formula & system & method & remark & quadrupole coupling C_Q of ¹⁷O [MHz] \\
\hline
a-In-Zn-O (cation ratio In:Zn = 1:5) & O atom (bonded to 4 Zn; to 5 Zn without the defect; 2.49 Å from the defect) at an O vacancy (charge +2; the missing O was bonded to 4 Zn; nearest metals Zn at 2.1 Å, Zn at 2.5 Å, Zn at 2.6 Å, Zn at 2.7 Å and Zn at 3.7 Å) & LAK on r²SCAN geometries & such values missed their lab check; a learned potential made the glass; includes a lasting rearrangement of the glass & 5.46 \\